amorphous SiO2 film surface with an areal OH density of 4.1/nm², reaction [C6H4N3]* + HfCp(NMe2)3 → NMe2* + [C6H4N3]Hf(C5H5)(NMe2)2 (HfCp(NMe2)3 = (cyclopentadienyl)tris(dimethylamido)hafnium) at a full inhibitor layer of benzotriazole (bound by benzotriazole + OH* → C6H4N3* + H2O; 2.1 per nm²), 1.45 nm² supercell by r²SCAN+rVV10 (remark: an unconfirmed saddle; one patch of a glass that a learned potential made; the slab has a lower form) -> Bader charge on the reacting Si atom in the transition state 3.29 e, Bader charge on the reacting Hf atom in the transition state 2.38 e
β-Si3N4(0001) surface with 6.0 NH2 and 6.0 NH groups per nm², etch step (*N)2SiF2 + H(g) → (*N)SiF2• + *NH (H• breaking the Si-N back bond, from the N side; once the site has reacted with 1 HF; the site also has a dative bond to *NH2), 1.50 nm² surface cell by r²SCAN+rVV10 -> Bader charge on the reacting Si atom in the transition state 3.27 e, Bader charge on the reacting N atom in the transition state -2.11 e, Bader charge on the reacting H atom in the transition state -0.09 e